{"formula": "Rh at an Ta site in a-TaB2", "case": "arithmetic mean over sites", "xc": "PBEsol on r2SCAN geometries", "remark": "not checked against measurements; a learned potential made the glass; sites were chosen for an easy hop of the host's atom", "vacancy exchange barrier with a neighboring Ta vacancy [eV]": 0.62}
{"formula": "Ge on Ta's site in amorphous Ru50Ta50", "case": "mean over sites", "xc": "RPBE on r2SCAN geometries", "remark": "not checked against measurements; a learned potential made the glass; only 2 sites gave a value; sites were chosen for an easy hop of the host's atom", "vacancy exchange barrier with a neighboring Ta vacancy [eV]": 0.44}
{"formula": "Ge at an Ta site in a-Ta2N", "case": "arithmetic mean over sites", "xc": "RPBE on r2SCAN geometries", "remark": "not checked against measurements; a learned potential made the glass; only 1 site gave a value; sites were chosen for an easy hop of the host's atom", "vacancy exchange barrier with a neighboring Ta vacancy [eV]": 0.08}
{"formula": "Au at an Ta site in a-Ta36Si14N50", "case": "arithmetic mean over sites", "xc": "DFT (r2SCAN)", "remark": "not checked against measurements; a learned potential made the glass; the glass settled further at some sites; only 1 site gave a value; sites were chosen for an easy hop of the host's atom", "vacancy exchange barrier with a neighboring Ta vacancy [eV]": 0.47}
{"formula": "Ga at an Ta site in a-TaN", "case": "arithmetic mean over sites", "xc": "PBEsol on r2SCAN geometries", "remark": "not checked against measurements; a learned potential made the glass; other atoms move most in some hops; only 2 sites gave a value; sites were chosen for an easy hop of the host's atom", "vacancy exchange barrier with a neighboring Ta vacancy [eV]": 0.32}
{"formula": "Re at an Ta site in a-Ru50Ta50", "case": "arithmetic mean over sites", "xc": "PBEsol on r2SCAN geometries", "remark": "not checked against measurements; a learned potential made the glass; only 2 sites gave a value; sites were chosen for an easy hop of the host's atom", "vacancy exchange barrier with a neighboring Ta vacancy [eV]": 1.67}
{"formula": "Rh on Ta's site in amorphous Ta4N5", "case": "mean over sites", "xc": "RPBE on r2SCAN geometries", "remark": "not checked against measurements; a learned potential made the glass; sites were chosen for an easy hop of the host's atom", "vacancy exchange barrier with a neighboring Ta vacancy [eV]": 0.81}
{"formula": "Mo at an Ta site in a-Ta50C25N25", "case": "arithmetic mean over sites", "xc": "DFT (r2SCAN)", "remark": "not checked against measurements; a learned potential made the glass; the electronic state varies in some hops; sites were chosen for an easy hop of the host's atom", "vacancy exchange barrier with a neighboring Ta vacancy [eV]": 1.17, "vacancy-assisted diffusion activation energy measured from the Ta self-diffusion value (difference of migration barriers, less the binding to the vacancy) [eV]": 0.01}
{"formula": "Al at an Ta site in a-Ta50N32O18", "case": "arithmetic mean over sites", "xc": "PBEsol on r2SCAN geometries", "remark": "not checked against measurements; a learned potential made the glass; other atoms move most in some hops; some hops don't start from their lowest state; sites were chosen for an easy hop of the host's atom", "vacancy exchange barrier with a neighboring Ta vacancy [eV]": 0.71, "vacancy-assisted diffusion activation energy measured from the Ta self-diffusion value (difference of migration barriers, less the binding to the vacancy) [eV]": -1.13}
{"formula": "Ir at an Ta site in a-TaC", "case": "arithmetic mean over sites", "xc": "DFT (r2SCAN)", "remark": "not checked against measurements; a learned potential made the glass; some hops don't start from their lowest state; sites were chosen for an easy hop of the host's atom", "vacancy exchange barrier with a neighboring Ta vacancy [eV]": 0.66}
{"formula": "P at an Ta site in a-Ta4N5", "case": "arithmetic mean over sites", "xc": "RPBE on r2SCAN geometries", "remark": "not checked against measurements; a learned potential made the glass; sites were chosen for an easy hop of the host's atom", "vacancy exchange barrier with a neighboring Ta vacancy [eV]": 1.08}
{"formula": "Re at an Ta site in a-Ta36Si14N50", "case": "arithmetic mean over sites", "xc": "PBEsol on r2SCAN geometries", "remark": "not checked against measurements; a learned potential made the glass; the electronic state varies in some hops; only 1 site gave a value; sites were chosen for an easy hop of the host's atom", "vacancy exchange barrier with a neighboring Ta vacancy [eV]": 1.66, "vacancy-assisted diffusion activation energy measured from the Ta self-diffusion value (difference of migration barriers, less the binding to the vacancy) [eV]": 1.69}